Computed values

Ti₂Ni₂InSb (I4̄2d) | HISS | electron effective mass m*: 0.47 m₀
Al₃Ga₂P₃Se₃ (Pmm2) | HSEsol | electron effective mass m*: 0.37 m₀
SrCaWMoO₈ (I4̄) | mBJ (remark: doubtful) | electron effective mass m*: 5.52 m₀
Ba₃Lu₂S₆ (I4/mmm) | r²SCAN-L | electron effective mass m*: 0.94 m₀
RbKAlF5 (Pmmm) | DFT-LDA | electron effective mass m*: 0.94 m₀
NaLi₅Cl₃Br₃ (P1) | r²SCAN+rVV10 | electron effective mass m*: 0.46 m₀
In5As4P (Imm2) | r2SCAN meta-GGA (remark: doubtful: the gap is so narrow that the bands may be inverted) | electron effective mass m*: 0.02 m₀
MgZn5TeSSe4 (Cm) | DFT-LDA | electron effective mass m*: 0.10 m₀
Zn₂SnGeO₆ (R3) | rev-vdW-DF2 | electron effective mass m*: 0.22 m₀
CsRbLiAlH6 (P3m1) | GGA-PBEsol | electron effective mass m*: 0.44 m₀
SnBiO₂Cl (I4mm) | TM | electron effective mass m*: 0.30 m₀
PbNb₂O₆ (C2/m) | r2SCAN meta-GGA | electron effective mass m*: 1.01 m₀
SbTaO₄ (Cmc2₁) | DFT-LDA | electron effective mass m*: 1.27 m₀
Sc₂InYN₄ (P4mm) | GGA-PBEsol | electron effective mass m*: 0.24 m₀
SrCaMgAsP (Cmc2₁) | DFT-LDA | electron effective mass m*: 0.32 m₀
KMg₄PAs₂ (P4/mmm) | GGA-PBEsol (remark: doubtful) | electron effective mass m*: 0.39 m₀
Li₂SrPbAs₂ (P3̄m1) | TASK | electron effective mass m*: 0.23 m₀
Pb₃SnO₆ (R3̄) | GGA-PBEsol | electron effective mass m*: 1.81 m₀
MgAgGaSe₂S (P1) | optPBE-vdW | electron effective mass m*: 0.13 m₀
Li₂CaMgBr₄Cl₂ (P1) | r²SCAN+D3(BJ) | electron effective mass m*: 0.37 m₀
Sn₂OFBr (Cmme) | GGA-PBEsol | electron effective mass m*: 0.30 m₀
Ga₄SiGeTe₂ (I4̄) | r2SCAN meta-GGA | electron effective mass m*: 0.16 m₀
AgCd₂AlSe₄ (I4̄2m) | r2SCAN meta-GGA | electron effective mass m*: 0.13 m₀
BaZnTiSe₄ (P4/nbm) | r2SCAN meta-GGA | electron effective mass m*: 1.23 m₀
HfSeH₂ (R3m) | TM | electron effective mass m*: 0.31 m₀
KVCl₆ (F4̄3m) | EV93 (remark: doubtful) | electron effective mass m*: 2.50 m₀
NaIrTe2 (P63/mmc) | vdW-DF3-opt2 | electron effective mass m*: 0.21 m₀
Na₂GeBr₂Cl₂ (Cmmm) | DFT-LDA | electron effective mass m*: 0.46 m₀
MgHg₂STe₂ (P3m1) | r2SCAN meta-GGA (remark: doubtful: the gap is so narrow that the bands may be inverted) | electron effective mass m*: 0.04 m₀
Ga₃AlAsSb₃ (Pmm2) | r2SCAN meta-GGA | electron effective mass m*: 0.13 m₀
K₂InBr₅ (C2) | r2SCAN meta-GGA | electron effective mass m*: 0.59 m₀
RbRhO₂ (R3̄m) | LAK (remark: doubtful) | electron effective mass m*: 1.86 m₀